Simulation summary

| Compound | Space group | Case | Theory | Result |
|---|---|---|---|---|
| AlSc2In | Pmmm | - | DFT (r2SCAN) | lowest Γ-point phonon frequency excluding acoustic modes (imaginary reported as negative) 130.4 cm⁻¹; total EPC strength λ 0.230; average distance an electron travels between collisions at room temperature 6.303 nm |
| rhombohedral arsenic telluride | - | (0001) biaxial strain, ε = +0.8% | PET-OMAD-S+D3(BJ) (machine-learned potential) | lowest Γ-point phonon frequency excluding acoustic modes (imaginary reported as negative) 67.53 cm⁻¹ |
| TiCo2Ge | No. 225 | (110) biaxial strain, ε = -1% | PET-OMat-S (machine-learned potential) | lowest Γ-point phonon frequency excluding acoustic modes (imaginary reported as negative) 183.8 cm⁻¹ |
| Al4NAs2Sb | I-42m | at 0.5 GPa | PET-OMAD-S+D3(BJ) (machine-learned potential) | lowest Γ-point phonon frequency excluding acoustic modes (imaginary reported as negative) 92.87 cm⁻¹ |
| In5AlN6 | No. 156 | - | DFT (r2SCAN) | lowest Γ-point phonon frequency excluding acoustic modes (imaginary reported as negative) 50.69 cm⁻¹; average lattice thermal conductivity at room temperature 50.09 W/(m K); 300 K lattice thermal conductivity (LTC) transverse to the c axis 58.81 W/(m K); mean phonon thermal conductivity κph at room temperature, excluding phonon-isotope scattering 50.42 W/(m K) |
| ordered In0.5Ga0.5YN2 | No. 160 | +1.2% uniaxial deformation along [11-20] | DFT (r2SCAN) | lowest Γ-point phonon frequency excluding acoustic modes (imaginary reported as negative) 42.18 cm⁻¹ |
| Ag2AsS3 | No. 44 | (100) biaxial strain, ε = -3% | DFT (r2SCAN) | lowest Γ-point phonon frequency excluding acoustic modes (imaginary reported as negative) 39.25 cm⁻¹ |
| RuCuZn2 | No. 123 | - | DFT (r2SCAN) | lowest Γ-point phonon frequency excluding acoustic modes (imaginary reported as negative) 120.6 cm⁻¹; basal-plane ρe-ph at room temperature 7.130 μΩ cm; c-axis electron-phonon resistivity at room temperature 12.69 μΩ cm; total EPC strength λ 0.168; average distance an electron travels between collisions at room temperature 16.63 nm |